Computed values

Within PET-OMat-S (machine-learned potential), a neutral Ge vacancy in Si7Ge in Cm (32-atom cell, Ge-rich) (remark: doubtful: the cell, or its vacuum, may be too small for this result) is found to have a defect formation energy of 2.95 eV. A neutral Se-on-Bi antisite (site 6 of 6) in Bi3Te2Se in P3m1 (36-atom cell, from the pure elements) was studied in r2SCAN+rVV10 (remark: doubtful: it includes the strain energy of another functional's geometry), where its defect formation energy equals -0.11 eV.